MgZr4InC2 [P-6m2] | PET-OMat-S (machine-learned potential) | lowest zone-centre optic mode frequency (negative when imaginary): 44.30 1/cm
SbOBr [P4/nmm], +3% biaxial strain parallel to (001) | r2SCAN+D3(BJ) | electron effective mass m*: 0.35 mₑ
IrPtAg2Al4 [P4mm] | PBEsol+SOC | electronic density of states near the Fermi level (within about 0.2 eV): 0.302 states/eV per atom
ordered In0.25Al0.75P [Amm2], (100)-plane biaxial strain: +2%, cell clamped out of plane | PBEsol | strain energy: 9.967 meV/atom | avg. in-plane stress (+ = tension): 3.584 GPa